Simulation summary

At the HSE06 + SOC level, HgSSn (P21/m) shows an undoped σ/τ along the least conducting axis at 300 K of 4.3 ×10¹⁸ per Ω m s, an undoped σ/τ along the least conducting axis at 600 K of 5.8 ×10¹⁸ per Ω m s and an undoped σ/τ along the least conducting axis at 900 K of 8.0 ×10¹⁸ per Ω m s.

According to r²SCAN, Bi2ClO4Y (P4/mmm) (evaluated at temperature T = 300 K) has a κL along a in a single 100 nm grain of 7.8 W/(m K), a grain-interior phonon thermal conductivity parallel to b at 100 nm grain size of 7.8 W/(m K) and a grain-interior phonon thermal conductivity parallel to c at 100 nm grain size of 0.91 W/(m K).